## Ba₃Pt₄Sn₄ (I-42m)
r²SCAN results
electronic DOS in a window of about ±0.4 eV centered on the Fermi energy: 0.599 states/eV per atom

## yttrium fluoride (P-3c1), (0001) surface plane, 3.5 Å thin film
r²SCAN results
ionization potential (IP): 8.96 eV

## BaMg₂P₂ (I4/mmm), point defect Se_{P}, substitution level 1/18
r²SCAN results
remark: doubtful
energy of substitution: -0.53 eV

## HfZrSSe3 (Cm), sheet, 1 layer
mBEEF results
remark: doubtful: it includes the strain energy of another functional's geometry
formation energy from the elements: -1.49 eV per atom

## ordered Cs₀.₅Na₂.₅Bi (P3m1), (11-20) surface plane, 8.2 Å thin film
r²SCAN results
remark: doubtful: the gap is so narrow that the bands may be crossed or inverted
calculated minimum direct band gap: 0.033 eV

## B₂MoNi (P2₁/m), (0 1 0) surface plane, 4.5 Å thin film
GGA-PBEsol results
γ_surf: 3.49 J/m²

## A15 Ta3Au (Pm-3n), Zr substituting for Ta, 1 in 24
HSE06 results
remark: doubtful: the average over energy may be far from the value at the Fermi level itself, and can even change the other way
electronic DOS in a window of about ±0.4 eV centered on the Fermi energy: 0.880 states/eV per atom

## PtS₃SeSn (Cm)
HSE06+D3(BJ) results
remark: doubtful
electron effective mass: 0.42 m_e

## FIrS, point defect Pb_{Ir} in a sheet, substitution level 1/12
r²SCAN results
remark: doubtful
work function: 5.47 eV

## Ca₂Cl₅Rb (Immm), (1 0 0) surface plane, 10.5 Å thin film
HSE12 results
ionization potential (IP): 7.42 eV

## PbSnTe₂ (R3m), (11-20) surface plane, 8.8 Å thin film
MS2 results
remark: doubtful: it includes the strain energy of another functional's geometry
γ_surf: 0.31 J/m²

## CoFePt (I4mm), (1 0 0) surface plane, 5.3 Å thin film
HSE06 results
remark: doubtful
work function: 4.67 eV

## FeIr3 (P4/mmm), Sb substituting for Ir (site 2 of 2), 1 in 24
GGA-PBEsol results
remark: doubtful
M_tot per cell: 0.562 Bohr magnetons

## AsP₂SbSn₂Zn₂ (P1)
SevenNet-0 (machine-learned potential) results
enthalpy of mixing ΔH_mix from the C2 end members Zn₂Sn₂As₃Sb and Zn₂Sn₂P₃Sb: -4.575 meV atom⁻¹

## Fe₄InTa (F-43m)
GGA-PBEsol results
electronic DOS in a window of about ±0.4 eV centered on the Fermi energy: 0.819 states/eV per atom
spin polarization near E_F: -5.22 %
highest spin magnetic moment among all atomic sites: 1.800 Bohr magnetons

## GaNZr₂ (R3m), (11-20) surface plane, 8.1 Å thin film
HSE06 results
work function: 2.93 eV

## Ag₄Pd₅Zn (P4/mmm), (1 1 0) surface plane, 6.0 Å thin film
r²SCAN+D3(BJ)-ATM results
remark: doubtful: it includes the strain energy of another functional's geometry
γ_surf: 1.61 J/m²

## La₂O₅Sn (Pbam), (0 1 0) surface plane, 9.7 Å thin film
optB86b-vdW results
calculated energy band gap: 2.32 eV

## niobium diselenide (P6₃/mmc), point defect Pt_{Nb} (site 2 of 2), substitution level 1/16
OFR2 results
remark: doubtful: the cells may differ in a second way, such as a distortion that only some of them made, so their differences needn't come from the stated change
electronic DOS in a window of about ±0.4 eV centered on the Fermi energy: 0.519 states/eV per atom

## AuAsTe (Cm)
HSE03+SOC results
electronic DOS in a window of about ±0.2 eV centered on the Fermi energy: 0.262 states/eV per atom
mean carrier speed at the Fermi energy: 7.222 10⁵ m/s

## ClHYZr (R3m)
GGA-PBEsol results
unit cell dimension a: 3.478 Å
cell parameter along the c axis: 21.82 Å
ρ: 4.722 g cm⁻³
average nearest-neighbor distance: 2.428 Å
shortest interatomic contact: 2.087 Å

## Ca₂LaN₂ (R-3m), (11-20) surface plane, 3.7 Å thin film
r²SCAN+SOC results
γ_surf: 0.62 J/m²

## Sr3Pd2Al9 (Immm)
HISS results
electronic DOS in a window of about ±0.4 eV centered on the Fermi energy: 0.301 states/eV per atom

## Na2CdSiSe3S (Cm)
r²SCAN+D3(BJ) results
calculated energy band gap: 2.47 eV